With SG4, we obtain for Sc2AuIn8 (P4/mmm) (remark: without LO-TO splitting) a highest optical phonon frequency at Γ of 182 cm⁻¹.
With GGA-PBEsol, we obtain for ordered Mg0.2Cd0.8O (No. 87) (-1% [100] uniaxial strain) a volume per atom of 12 Å³ per atom.
Calculations on HfZrSbAs (P63mc) with HSE yield a density of states within about 0.4 eV of the Fermi energy of 0.230 states/eV per atom.
Calculations on YFe2C6 (No. 191) (same cell size and shape as YFe2O6) with SCAN+rVV10 yield a density of states within about 0.2 eV of the Fermi energy of 0.462 states/eV per atom, a spin polarization near the Fermi level of 4.30 % and a maximum site-projected spin moment of 2.901 μB.
Calculations on Cs3RbOI2 (No. 71) with GGA-PBEsol yield an electron effective mass of 0.34 m₀.
With GGA-PBEsol, we obtain for PtCu5In4 (No. 156) (same cell size and shape as PtCu5Al4) a calculated band-gap energy of 0.0 eV.
With HSE, we obtain for RbLa2TlSe4 (No. 187) a volumetric mass density of 5.504 g/cm³, an average nearest-neighbor distance of 3.129 Å, a lattice parameter a of 4.423 Å, a c-axis lattice parameter of 15.73 Å and an avg. NN distance at the La site (6 neighbors) of 3.024 Å.
With MACE-MPA-0 (machine-learned potential), we obtain for SrCaHf2O6 (No. 121) a formation energy of -3.5 eV atom⁻¹.
With r²SCAN, we obtain for cesium hexafluoroiodate(V) (No. 148) a formation energy of -2.1 eV atom⁻¹.
Calculations on C2H9N4S4P (No. 9) with rVV10 yield an electron effective mass of 2.76 m₀.
With r2SCAN+rVV10, we obtain for WInOBr4 (No. 12) a volume per atom of 26 Å³ per atom.
With r²SCAN, we obtain for MgHg5Te6 (No. 155) a volumetric mass density of 6.931 g/cm³, an average nearest-neighbor distance of 2.791 Å, a lattice parameter a of 8.309 Å, a c-axis lattice parameter of 21.55 Å and a mean distance between the Te site and its first-shell neighbors of 2.856 Å.
Calculations on Sr2RuCuZn6 (No. 12) with HSE yield a volume per atom of 21 Å³ per atom.
Calculations on Co2Sn3Pb (No. 42) with PET-OMat-S (machine-learned potential) yield a volume per atom of 19 Å³ per atom.
Calculations on Föppl-structure lithium peroxide with GLLB-SC yield an electron effective mass of 0.96 m₀.
With SG4, we obtain for Na2CaBe2F8 (No. 166) (remark: doubtful) a direction-averaged hole mass m_h (harmonic mean) of 4.104 m₀.
Calculations on an isolated sheet of magnesium chloride (+0.5% in-plane biaxial strain) with TASK yield a VBM depth below vacuum of 8.9 eV.
Calculations on Rb2NaCoH6 (No. 164) with r²SCAN yield a calculated band-gap energy of 2.4 eV.
Calculations on marcasite-type rhodium pernitride (-0.8% [010] uniaxial strain) with GGA-PBEsol yield a density of states within about 0.2 eV of the Fermi energy of 0.489 states/eV per atom, a strain energy per atom of 1.295 meV/atom and a uniaxial stress σ (positive in tension) of -5.165 GPa.
Experiment gives HgTe (F-43m) a refractive index of 3.7. Calculations on cinnabar-type mercury telluride with HSE03 yield a strong-absorption onset (α = 10 μm⁻¹) of 2.140 eV, a reflectance (589 nm) of 44.24 %, a refractive index at a wavelength of 589 nm of 4.948, an optical constant k at λ = 589 nm of 0.338, a refractive index at a wavelength of 193 nm of 1.134 and an optical constant k at λ = 193 nm of 1.669.
Calculations on LaCu2BiO2Se2 (No. 99) with MGGAC yield an electron effective mass of 0.26 m₀.
Calculations on CaCuO2 (Cmmm) with HSE yield a volume per atom of 12 Å³ per atom.
With r²SCAN, we obtain for Cd3Hg2Se2Te3 (No. 8) ((001)-plane biaxial strain: +0.8%) a maximum first-shell Cd–neighbour separation r_max of 2.832 Å and an ε_zz (z normal to the (001) plane) of -0.660 %.
Calculations on AuCuSb (No. 198) with PET-MAD-S 1.6 (machine-learned potential) yield a polycrystalline P-wave velocity of 3.373 km s⁻¹, a polycrystalline transverse sound velocity of 1.288 km s⁻¹ and an elastic-constant Debye temperature T_D of 161.9 K.
With HSE, we obtain for InAl3N2Sb2 (Cmm2) (remark: doubtful: it includes the strain energy of another functional's geometry) a formation energy of -0.3 eV atom⁻¹.
Calculations on HfTi2Te6 (No. 162) (P-31m ordering, 33% unlike pairs) with HSE06+D3(BJ) yield a calculated band-gap energy of 0.0 eV.
With r²SCAN, we obtain for SnB2MoO6 (No. 148) a volumetric mass density of 4.786 g/cm³, an average nearest-neighbor distance of 1.556 Å, a lattice parameter a of 4.942 Å, a c-axis lattice parameter of 16.35 Å and an avg. NN distance at the Mo site (6 neighbors) of 2.037 Å.
Calculations on Bi5As4Te (Immm) (at 2 GPa) with r²SCAN yield a volume per atom of 27 Å³ per atom.
With GGA-PBEsol, we obtain for ordered Mg0.5Zn0.5S (No. 26) a calculated band-gap energy of 2.6 eV.
With HSE, we obtain for ZrTiPd2Cu2Al2 (P-4m2) (+2.25% uniaxial strain along [001]) a calculated band-gap energy of 0.0 eV.
Calculations on ordered MoS0.5Te1.5 (No. 156) ((0001)-plane biaxial strain: +1%) with rev-vdW-DF2 yield an ε_zz (z normal to the (0001) plane) of -0.465 %.
With HSE03, we obtain for MgIrLi2 (No. 123) (remark: doubtful) a density of states within about 0.2 eV of the Fermi energy of 0.299 states/eV per atom and a ⟨v_F⟩ of 8.152 10⁵ m/s.